DFT results

Calculations on diffusion of Mo along the Σ11 (113)[1-10] symmetric tilt GB in fcc Ir with PBEsol (remark: the same calculation in r2SCAN missed its lab check) yield a migration barrier of the pair of substitutional Mo and a vacancy on Ir sites (along [1-10]) of 1.37 eV and a migration barrier of the pair of substitutional Mo and a vacancy on Ir sites (along [33-2]) of 2.78 eV.